a-InGaZnO₄, Ga atom (bonded to 4 O at 1.83 to 1.87 Å), quenched structure 7, no defects | DFT (r2SCAN) (remark: such values missed their lab check; a learned potential made the glass) | nuclear quadrupole coupling constant C_Q of ⁷¹Ga -12.5 MHz | electric field gradient asymmetry parameter 0.69